{"formula": "single Ru adatom at a square-microfacet (A-type) step on Ru(0001) with Ge occupying every third site along its edge", "xc": "PBEsol", "remark": "functionals disagree on its spin; the added element's arrangement is assumed", "nearest-neighbour distance to Ru at the foot of the step [Å]": 2.45, "AIM atomic charge at the step's foot [e]": -0.03, "absolute Hirshfeld spin magnetic moment at the base of the step [Bohr magnetons]": 0.00}
{"formula": "gaseous Sc(dmamp)3", "case": "dmamp: 1-dimethylamino-2-methyl-2-propoxo", "xc": "PBE0-D3(BJ)", "shortest Sc-O distance, centre to ligand [Å]": 1.961, "longest Sc–O distance from central atom to ligand [Å]": 1.985, "shortest Sc-N distance, centre to ligand [Å]": 2.383, "longest Sc–N distance from central atom to ligand [Å]": 2.625, "IAO atomic charge at the Sc centre [e]": 1.35, "atoms-in-molecules (AIM) charge of the central Sc atom [e]": 2.09}
{"formula": "the reaction AlI* → Al* + I* on Cu(111)", "xc": "rev-vdW-DF2", "remark": "an earlier saddle may be higher", "breaking Al-I bond distance at the TS [Å]": 3.56, "magnitude of the imaginary vibrational wavenumber at the saddle point, slab kept rigid [cm⁻¹]": 12, "net Bader charge of the adsorbate at the transition state [e]": 0.48, "zero-point energy correction to the forward activation energy [eV]": -0.02}
{"formula": "palladium", "sg": "Fm3̄m, cubic", "case": "interstitial carbon (Cᵢ) diffusion, CH₄ and H₂ partial pressures of 1 bar each, dilute-solution approximation, compound formation neglected", "xc": "RPBE + harmonic transition-state theory on rescaled r2SCAN geometries and vibrations", "remark": "the same calculation in r2SCAN missed its lab check on diffusivities; run without spin, though r2SCAN would give the crystal moments", "log₁₀ of the permeability Φ (atoms m⁻¹ s⁻¹) at 100 °C": -7.3, "log₁₀ of the permeability Φ (atoms m⁻¹ s⁻¹) at 400 °C": 8.4}
{"formula": "gas-phase reaction P(NHMe)3 → P(NHMe)2 + NHMe", "xc": "r2SCAN-D4//PBE0-D3(BJ)", "remark": "not checked against measurements", "bond dissociation energy at 298 K (as an enthalpy) [kJ/mol]": 291.8}
{"formula": "pristine TiN(100)", "case": "reaction [C5H8O2]H* + RuO4 → [C5H8O2]ORuO2(OH)* at a full inhibitor layer of pivalic acid (bound by tBuCOOH → C5H9O2* + ½ H2; 3.9 per nm²), in-plane cell area 1.78 nm²", "xc": "r2SCAN+rVV10", "remark": "not checked against measurements; an unconfirmed saddle; the reference layer relaxed to a lower form", "ΔE_TS (vs. separated reactants) [eV]": 0.43}
{"formula": "body-centred cubic Mo(110) / O / body-centred cubic Mo(110) stack with O at 55.2 × 10¹⁴ cm⁻²", "case": "bottom-to-top order, close-packed directions parallel", "xc": "r2SCAN", "remark": "this method missed its lab check; an idealized interface; the parted faces rebuild; a lower structure may exist", "W_sep,min [J m⁻²]": 1.40}
{"formula": "amorphous-phase InGaZnO₄", "case": "O atom (bonded to 2 Ga and 1 Zn; 3.91 Å from the defect) at an O vacancy (charge +2; the missing O was bonded to 1 Ga and 3 Zn; nearest metals Zn at 2.1 Å, Zn at 2.6 Å, Zn at 2.7 Å, Ga at 2.9 Å and In at 3.5 Å)", "xc": "r2SCAN", "remark": "not checked against measurements; a learned potential made the glass; without the cell's charged background, about 0.2 eV higher per unit of positive charge; with the core hole its sign may differ", "initial-state ΔBE(O 1s) vs. the O mean in the defect-free film [eV]": 0.28, "initial-state O 1s core-level shift (CLS) from the same atom's binding energy in the pristine structure [eV]": 0.17}
{"formula": "perovskite SrTiO3 with 4 Ca for Sr in 8 formula units", "case": "one quasi-random cell, (001) film at +3% biaxial strain, space group Pm, pseudocubic axes a ≤ b", "xc": "PBEsol on r2SCAN+rVV10 geometries", "remark": "not checked against measurements; for one orientation of the dopants", "mean Ti Born charge Z* parallel to a [e]": 5.25, "site-averaged b-axis Born effective charge of titanium [e]": 5.63, "mean Z*_cc(Ti) [e]": 6.58, "mean O Born charge Z* parallel to a [e]": -2.61, "site-averaged b-axis Born effective charge of oxygen [e]": -2.74, "mean Z*_cc(O) [e]": -3.02}
{"formula": "CH3N(C)CH2CH2NCH2 adsorbed on Al/Ni-terminated NiAl(110)", "xc": "rev-vdW-DF2", "remark": "this method missed its lab check", "formation energy relative to CH₄(g), NH₃(g) and H₂(g) [eV]": 5.90}
{"formula": "gas-phase dissociation Hf(OEt)3⁻ → Hf(OEt)2⁻ + OEt", "xc": "ωB97M-V//ωB97X-D3(BJ)", "remark": "not checked against measurements; a structure keeps a stray imaginary mode", "E_diss at 0 K [eV]": 4.94}
{"formula": "aqueous-phase scission of the aluminum–oxygen bond in Al(OH)₂(H₂O)-OAl(OH)₂(H₂O) (a molecular model for Al₂O₃) by the OH⁻ ion", "case": "with 3 extra water molecules treated explicitly, 1 mol L⁻¹ etchant, via hydrolysis", "xc": "PBE0-D3(BJ)/SMD//B3LYP-D4", "remark": "this method missed its lab check; includes the metal's uptake of water; the metal may hold too few waters; forms with a further bridge, which can be much lower, were left out", "Gibbs free energy of the reactant complex relative to the separated reactants at 25 °C [kJ/mol]": -60.1, "Gibbs free energy of activation for Al–O bond cleavage at 25 °C relative to the separated reactants [kJ/mol]": -29.2, "ΔG of the product complex vs. separated reactants (25 °C) [kJ/mol]": -49.0}
{"formula": "aqueous-phase scission of the silicon–oxygen bond in SiF₃-OSiH₃ (a molecular model for SiO₂) by the NH₂O⁻ ion", "case": "3 additional explicit water molecules, 1 M etchant, associative mechanism", "xc": "ωB97M-V/SMD//B3LYP-D4", "remark": "this method missed its lab check", "Gibbs free energy of the reactant complex relative to the separated reactants at 25 °C [kJ/mol]": 43.0, "G(first intermediate, adduct) − G(separated reactants) at 25 °C [kJ/mol]": -45.1, "ΔG(separated reactants → TS2) for Si–O bond formation with transfer of H at 25 °C [kJ/mol]": -26.5, "Gibbs energy ΔG of the 2nd intermediate (addition complex) relative to the infinitely separated reactants at 25 °C [kJ/mol]": -89.9, "Gibbs free energy change from the isolated reactants to transition state 3 (silicon–nitrogen bond scission) at 25 °C [kJ/mol]": -60.6, "free energy of adduct intermediate IM3 with respect to the isolated reactants at 25 °C [kJ/mol]": -87.7}
{"formula": "polar o-phase of HfO₂ (Pca2₁)", "case": "-2% biaxial strain relative to the polar phase's (011) plane, lowest-energy orientation for this phase", "xc": "r2SCAN+rVV10", "remark": "not checked against measurements", "smallest of the three pseudocubic lattice parameters [Å]": 5.023, "intermediate pseudocubic lattice constant [Å]": 5.033, "largest pseudocubic lattice parameter [Å]": 5.126}
{"formula": "amorphous SiO2 with 4.1 OH per nm²", "case": "tetrakis(dimethylamido)zirconium adsorbed, 1.45 nm² cell", "xc": "transition-state theory on ωB97M-V//r2SCAN+rVV10", "remark": "not checked against measurements; one patch of a glass that a learned potential made; the slab has a lower form", "Arrhenius activation energy for molecular desorption (250 °C) [eV]": 1.20, "base-10 logarithm of the rate constant for desorption of the intact molecule in s⁻¹ at 150 °C": 6.9, "base-10 logarithm of the rate constant for desorption of the intact molecule in s⁻¹ at 250 °C": 9.6, "base-10 logarithm of the rate constant for desorption of the intact molecule in s⁻¹ at 350 °C": 11.4, "base-10 logarithm of the rate constant for desorption of the intact molecule in s⁻¹ at 450 °C": 12.8}
{"formula": "P42/nmc-phase HfO₂ with 6.25% W cation substitution compensated by vacancies on 3.12% of the cation sites", "case": "fully relaxed, single Hf₂₉W₂O₆₄ SQS", "xc": "r2SCAN+rVV10", "remark": "this method missed its lab check; the tetragonal cell is distorted, and is tetragonal only on average", "total energy difference with respect to the polar Pca2_1 polymorph [meV per formula unit]": 30.6}